- TaNbB3 (Amm2), +1% [010] uniaxial strain: MACE-MPA-0 (machine-learned potential) V/N 10 A^3/atom
- Ba2Mg2As2O (I4/mmm): MACE-MPA-0 (machine-learned potential) V/N 24 A^3/atom
- LaTaN2O (Fmmm), -1.5% uniaxial strain along [100]: r2SCAN meta-GGA V/N 13 A^3/atom
- PdCuBiSeS (Cmc2_1): r2SCAN meta-GGA V/N 21 A^3/atom
- Lu3InN2 (P63/mmc): optPBE-vdW V/N 18 A^3/atom
- SbIn3S6 (P21/m): DFT (PBEsol) V/N 23 A^3/atom
- Fe4Co3Ni (Pmmm): DFT-LDA V/N 11 A^3/atom
- Sr2UCu2S5 (C2/m), +2% uniaxial strain along [001]: MACE-MPA-0 (machine-learned potential) V/N 22 A^3/atom